Simulation summary

Compound; Space group; Functional; Shear modulus of elasticity [GPa]; Young's modulus (Y) [GPa]
CaAg₂S₂; #141; r2SCAN+rVV10; 22; 57
CaCu₇O₁₂; #204; r²SCAN; 78; 206
orthorhombic Sm(CO₃)(OH); #19; r2SCAN+rVV10; 47; 119
CsLaHgTe₃; #63; r2SCAN+rVV10; 12; 30
Na₂Pd₂Sb; #15; r²SCAN; 20; 52
Mn₄GaAl₅; #12; r²SCAN; 68; 163
potassium tetratitanate; #12; r2SCAN+rVV10; 41; 106
orthorhombic lanthanum dititanate; #36; r²SCAN; 71; 183
V₅SiC₂; #71; r²SCAN; 109; 284
half-Heusler ScAuSn; #216; r2SCAN+rVV10; 53; 135
Zn₃Al₂Te₆; #146; r²SCAN; 21; 53
MnPt3O6; Cmmm; r2SCAN+U; 77; 206
K₃I₂Br; #164; r²SCAN; 7; 18
delafossite AgAlO2; R-3m; r²SCAN; 63; 169
Hf₄ZnN₂; #63; r2SCAN+rVV10; 123; 305
spinel MgRh₂O₄; #227; r2SCAN+U; 58; 157